According to GGA-PBEsol, the band of the antisymmetric deformation of CH3 bonded to Si (2 modes per cell) at the reacting site before the step SiH2CH3* → SiH* + CH4(g) (at two bonded surface atoms (Si-SiH2CH3 and Si-H)) on H-terminated Si(110) (apart from the reaction site) (1.3 nm² surface cell) (remark: not checked against measurements) has an IR intensity per cell with the field normal to the surface of 1.3 km/mol.
At the rev-vdW-DF2 level, the band of the scissor of NH2 bonded to Si (3 modes per cell) at the reacting site after the step N-H* + SiMe3(NMe2) → N-SiMe2(NMe2)* + CH4 on β-Si$_3$N$_4$(0001) with 6.0 NH$_2$/nm² and 6.0 NH/nm² (1.5 nm² surface cell) (remark: not checked against measurements; the product may have lower forms) shows an IR intensity per cell with the field normal to the surface of 55 km/mol.
At the GGA-PBEsol level, the band of the antisymmetric Si-O stretch of O bonded to two Si (one mode per cell) at the reacting site after the step O-SiH3* + H2O → O-SiH2(OH)* + H2 (earlier: SiH3(NiPr2) binds at O-H and loses NiPr2 as HNiPr2) on α-cristobalite SiO2(101) with 4.9 single silanols per nm² (1.6 nm² cell) (remark: not checked against measurements; the product may have lower forms; rough, from few k-points) shows an infrared intensity per cell, sum of the two in-plane polarizations of 46 km/mol.